Calculated properties

surface of H–Si–O–Si(O)–H dimers / DFT (PBE) / destabilisation due to strain and steric congestion 0.85 eV per dimer
D022 niobium trialuminide / r2SCAN meta-GGA / heat of formation -0.5 eV atom⁻¹
Ba3O9Sc4 (space group R-3) / r2SCAN meta-GGA / average volume per atom 14 Å³/atom
Rh3Te8 (space group R-3) / r2SCAN+rVV10 / heat of formation -0.4 eV atom⁻¹